Computed values

Q: What does r2SCAN+rVV10 give for kesterite Cu2ZnSiS4 in I-4?
A: The lattice contribution to the thermal conductivity at 300 K, maximized over direction (Boltzmann equation, r2SCAN functional) is 7.05 W m-1 K-1.

Task: estimate the r2SCAN+rVV10 result for the Cu2HgSiS4 (010) surface in Pmn21.
Answer: E_surf 0.4 J/m²